With LAK on r2SCAN geometries, we obtain for an O atom (bonded to 2 In and 1 Ga at 1.85 to 2.14 Å) in amorphous ternary oxide containing indium and gallium in a mole ratio of 1 to 1 (quenched sample no. 3, free of defects) (remark: such values missed their lab check; a learned potential made the glass) a ¹⁷O quadrupolar coupling constant C_Q of 3.60 MHz.
Calculations on an O atom (bonded to 4 Zn at 1.89 to 2.14 Å) in amorphous mixed oxide of indium, gallium and zinc in the atomic proportions 5:1:6 (quenched sample no. 1, free of defects) with r2SCAN with semicore states (remark: such values missed their lab check; a learned potential made the glass) yield a ¹⁷O quadrupolar coupling constant C_Q of -2.79 MHz.
With dielectric-dependent r2SCAN hybrid on r2SCAN geometries, we obtain for F interstitial at the 90° Shockley partial dislocation in Si (silicon) (Fd-3m) (Burgers vector 1/6⟨112⟩, line along ⟨110⟩, glide plane (111), core structure: glide set, with the double-period reconstruction, one defect per 15.4 Å of line) (remark: the same calculation in r2SCAN missed its lab check) a dislocation binding energy of the defect with charge +1, positive if attractive of 0.86 eV.
Calculations on CH₃CHCH* → CH₃CCH* + H* on the Al-terminated RuAl(100) surface with r2SCAN+rVV10//rev-vdW-DF2 (remark: not checked against measurements; the program warned about an electronic state) yield a ΔE_rxn (species adsorbed separately) of 0.61 eV.